Computed values

potassium tetraperoxoniobate (K₃Nb(O₂)₄) in I4̄2m by r2SCAN+rVV10 → average volume per atom 15 A^3/atom